Calculated properties

formula; space group; case; theory; result
yttrium hafnium phosphide (YHfP2); No. 166; (11-20) slab, 3.8 Å film; HISS+SOC; calculated E_gap 0.00 eV
CdSnCl6; R-3; -; PBEsol; "Hill-averaged shear modulus GH 14.84 GPa; Hill Young's modulus EH 37.52 GPa; C11 40.99 GPa; C12 12.46 GPa; C13 20.65 GPa"
CrRh intermetallic; No. 123; (110) slab, 5.5 Å film; HISS; work function φ 4.35 eV
Mg2Sn3GeO6; Cm; -; HSE06; "energy at which optical absorption first reaches 10 per micrometre 3.182 eV; spectral reflectance at 589 nm 16.13 %; refractive index at a wavelength of 589 nm 2.342; extinction coefficient at 589 nm 0.000; refractive index at a wavelength of 193 nm 1.682; extinction coefficient at 193 nm 1.263"